Calculations on gaseous RuCl (name: ruthenium monochloride) with ωB97M-V//ωB97X-D3(BJ) (remark: not checked against measurements; includes a large, rough spin-orbit shift) yield a vertical ionization energy of 8.41 eV, an adiabatic ionization energy of 8.30 eV and an adiabatic electron affinity of 1.24 eV.
Calculations on acetone adsorbed on amorphous SiO2 with 4.1 Si-CH3 per nm² (molecularly adsorbed at 0.69 per nm²) with r2SCAN+rVV10 (remark: one small patch, and a learned potential made the glass; at best metastable, as a reacted form is lower in r2SCAN+rVV10) yield a shortest nonbonded distance from adsorbate H to surface O of 2.36 Å.
Calculations on Al5W (No. 182) with TASK (remark: not checked against measurements) yield a ballistic conductance per area (across the (0001) plane) of 0.284 ×10¹⁵ S/m², a ballistic conductance per area (across the (10-10) plane) of 0.304 ×10¹⁵ S/m², a ballistic conductance per area (across the (11-20) plane) of 0.309 ×10¹⁵ S/m², a ballistic conductance per area (across the (10-11) plane) of 0.293 ×10¹⁵ S/m² and a ballistic conductance per area (mean over all planes) of 0.295 ×10¹⁵ S/m².
With PBEsol (partly with r2SCAN force constants) + T-matrix and Boltzmann transport, we obtain for Fe on Ga's site in zinc-blende GaAs (F-43m) (neutral, 5 unpaired electrons, 1e20 defects/cm³) (remark: the same calculation in r2SCAN missed its lab check; leaves out scattering by the defect's spin or reorientation; the change in the bonds probably reaches beyond the atoms calculated) a lattice thermal conductivity at 300 K (free paths limited by boundaries to 20 nm) of 5.56 W/(m K), a lattice thermal conductivity at 300 K (free paths limited by boundaries to 100 nm) of 11.5 W/(m K) and a lattice thermal conductivity at 300 K (free paths limited by boundaries to 1000 nm) of 20.8 W/(m K).
Calculations on the fcc Cu(111) / C40 NbSi2(0001) junction (listed from the bottom up, matched at 4:1 surface cells, strained by up to 2.7%, each crystal's close-packed rows turned from the last one's by 28°) with PBEsol + Landauer transport (remark: the same calculation in r2SCAN missed its lab check on sharp joins of pure metals; an idealized interface) yield a specific resistance of 4.73 fΩ m², a mean electron reflection probability (incident from the lower Cu) of 86.5 %, a mean electron reflection probability (incident from the upper NbSi2) of 56.5 % and a Landauer conductance per area of 0.1512 ×10¹⁵ S/m².
Calculations on the point defect Au(i) in tetragonal stannous oxide (growth conditions chosen to minimise the dopant's formation energy, Au chemical potential -0.32 eV referenced to the element) with r2SCAN+rVV10 with HSE06 band edges (remark: an unsure finite-size correction; a lower state may be missing; the defect may not keep this charge in a larger cell; not checked against measurements) yield a formation energy with Fermi level at valence band top (charge +2) of 2.68 eV.
Calculations on Mo(C6H6)2* on Si-terminated t-MoSi2(112) with rev-vdW-DF2 yield a zero-point energy change on adsorption of 0.07 eV, a net Bader charge on the adsorbate of 0.36 e, a work function change on adsorption (one adsorbate per 1.65 nm²) of -1.38 eV and a highest harmonic wavenumber of the adsorbate of 3100 cm-1.
With r2SCAN+rVV10, we obtain for polar orthorhombic (Pca21) ZrO2 with La on 3.12% of the cation sites, Gd on 3.12% of the cation sites and compensating vacancies on 1.56% of the O sites (stress-free, one quasi-random Zr30LaGdO63 cell) a volume per cation site of 34.38 Å³ and a mean polar displacement of the anions from their fluorite sites of 0.281 Å.
With LAK on r2SCAN geometries, we obtain for an O atom (bonded to 3 In; 3.58 Å from the defect) at interstitial H (charge -1; as H on metal; nearest metals In at 1.7 Å, In at 2.0 Å, In at 3.0 Å, In at 3.1 Å and In at 3.1 Å) in am-In2O3 (remark: such values missed their lab check; a learned potential made the glass; usually not the lowest form at this charge; includes a lasting rearrangement of the glass) a quadrupole coupling C_Q of ¹⁷O of 4.83 MHz.
With B2GP-PLYP-D3(BJ)//ωB97X-D3(BJ), we obtain for the gas-phase dissociative ionization e⁻ + InCl2(dmp) → InCl(dmp)⁺ + Cl + 2 e⁻ (dmp: 3-dimethylaminopropyl) (remark: not checked against measurements) a thermochemical threshold energy at 0 K of 10.00 eV.
Calculations on interstitial H in amorphous Ga-Zn oxide (Ga:Zn = 1:1) with HSE06 (relaxed in HSE06) + transition-state theory with r2SCAN prefactors (remark: a learned potential made the glass; the activation energy is too high, to judge by measurements) yield a standard deviation over samples of the activation energy of the defect's diffusivity (charge +1, 100 to 400 °C) of 0.12 eV.
With PBEsol on HSE06 geometries, we obtain for the point defect Fe(i) in monoclinic hafnium dioxide (No. 14) (charge +1, spin 3/2, about Ci symmetry, nucleus: O with 4 Hf at 2.16 to 2.26 Å, 3.11 Å from the atom with the most spin, mean of 2 alike) an isotropic ¹⁷O hyperfine coupling a of 1.17 MHz, an axial ¹⁷O hyperfine coupling b (A∥ = a + 2b) of -0.17 MHz and a net spin on the atom (in its Voronoi cell) of -0.009 electrons.